With r2SCAN, we obtain for Sc2ZrZnC [P4/mmm] a volume of 18.1 Å³ per atom. Calculations on Y₃In₃ZrTe₈ (yttrium indium zirconium telluride) [R3̄m, rhombohedral] with r2SCAN (remark: without LO-TO splitting) yield a top optical phonon of 189 cm⁻¹. With HSE06, we obtain for CdCuOS [P4/nmm, tetragonal] (remark: doubtful: it relaxed to a cell whose proportions differ from the given one's by over 8%) an energy of formation of -0.42 eV per atom. With r2SCAN, we obtain for ordered MgS₀.₅Te₀.₅ [P3m1, trigonal] (-2% uniaxial deformation along [0001]) a calculated smallest direct gap of 2.248 eV. Calculations on the Ca-La-Lu compound Ca₂LaLu [P4mm, tetragonal] with PET-OMat-S (machine-learned potential) (remark: without LO-TO splitting) yield a top optical phonon of 150 cm⁻¹. Calculations on the Li-Ta-Ir-Al compound LiTaIrAl [F4̄3m, cubic] ((001)-plane biaxial strain: +1.5%) with PBEsol (remark: doubtful) yield a mean electronic relative permittivity of 21.05 and a long-wavelength refractive index (mean over directions) of 4.588. With HSE06, we obtain for CdPb3S3Se [R3m] a lowest optical phonon at the zone centre (negative if imaginary) of 36.99 cm⁻¹. With r²SCAN+D3(BJ)-ATM, we obtain for Cl₄TeW [P1̄, triclinic] a volume of 28.1 Å³ per atom. Calculations on the Co-Sn compound CoSn [P2₁/m, monoclinic] (in the unit cell of AuSn) with AM05 yield a net moment of 0.74 μB per atom. With PET-MAD-S 1.6 (machine-learned potential), we obtain for HfZrVN3 [P-6m2] a bulk modulus of 267 GPa. Calculations on LiBiF6 [P312] with PBEsol yield an elastic constant C33 of 55.93 GPa, an elastic constant C44 of 14.30 GPa, a Poisson's ratio (Hill average) of 0.236, a longitudinal speed of sound in a polycrystal of 2.901 km/s, a transverse speed of sound in a polycrystal of 1.706 km/s and an elastic Debye temperature of 237.3 K. With MACE-MPA-0+D3(BJ) (machine-learned potential), we obtain for GaTaO₄ (gallium tantalum oxide) [F4̄3m, cubic] a lowest optical phonon at the zone centre (negative if imaginary) of -39.70 cm⁻¹. Calculations on In4AlAsN2Sb2 [Cm] with GAM (remark: doubtful: it includes the strain energy of another functional's geometry) yield an energy of mixing from In4AlAs3Sb2 and In4AlN3Sb2 in the Cm structure of 89.44 meV/atom. With PBEsol, we obtain for Mg₂O₃S₃ScW [P1, triclinic] a density of states within about 0.4 eV of the Fermi level of 0.281 states/eV per atom, a shear modulus (Hill average) of 35.97 GPa, a Young's modulus (Hill average) of 95.77 GPa, a highest zone-centre vibration of the computed cell of 885.8 cm⁻¹, an energy of mixing from Mg2ScWO6 and Mg2ScWS6 in the R3 structure of 83.66 meV/atom and a Poisson's ratio (Hill average) of 0.331. Calculations on K₂PtSe₂ (potassium platinum selenide) [Immm, orthorhombic] (+0.75% shear deformation between [100] and [010]) with PBEsol yield a lowest optical phonon at the zone centre (negative if imaginary) of 63.71 cm⁻¹, a mean electronic relative permittivity of 6.255 and a long-wavelength refractive index (mean over directions) of 2.501. Calculations on Hg₆MgSe₆Te [R3m, rhombohedral] with PET-OMat-S+D3(BJ) (machine-learned potential) yield a lowest optical phonon at the zone centre (negative if imaginary) of 12.64 cm⁻¹, a mean lattice thermal conductivity at 300 K of 0.599 W/(m K), a lattice thermal conductivity across the c axis at 300 K of 0.628 W/(m K), a lattice thermal conductivity along the c axis at 300 K of 0.539 W/(m K) and a mean lattice thermal conductivity at 300 K with a single isotope of each element of 0.600 W/(m K). With LDA+U, we obtain for Al₂Se₃Te₂Zn₂ [P3̄m1, trigonal] a volume of 23.9 Å³ per atom. With MACE-MPA-0 (machine-learned potential), we obtain for Ag2Ga5Al [I4/mmm] (remark: without LO-TO splitting) a top optical phonon of 175 cm⁻¹. Calculations on BGa₃P₄ [P4̄m2, tetragonal] with r²SCAN0 yield a calculated smallest direct gap of 2.206 eV. Calculations on the Ta-W-Mo compound Ta₃W₂Mo [P4/mmm, tetragonal] with EAM (force field) yield a volume of 16.8 Å³ per atom. With PBEsol, we obtain for HgN2 [C2/m] an energy of formation of 0.11 eV per atom. Calculations on IrCoSi2 [Pmn21] with PBEsol+DMFT yield a largest lasting moment of a d shell in the paramagnet of 0.138 μB, a largest instantaneous moment of a d shell of 1.341 μB and a mass enhancement of the quasiparticles of 1.179. Calculations on α-OPb [P4/nmm, tetragonal] with r²SCAN+rVV10 yield a lattice constant a of 3.978 Å, a lattice constant c of 5.012 Å, a density of 9.345 g/cm³, a mean distance to the nearest neighbour of 2.315 Å, a shortest distance from O to its first shell of neighbours of 2.315 Å and a longest distance from O to its first shell of neighbours of 2.315 Å. In experiments on it, a = 3.976, c = 5.025 Å (tetragonal) and the density is 9350 kg/m³ (red, 298 K). Calculations on Ge₃Si₁₁ [R3m, rhombohedral] (+1.6% uniaxial deformation along [11̄00]) with GFN1-xTB (tight binding) yield a volume of 22.6 Å³ per atom.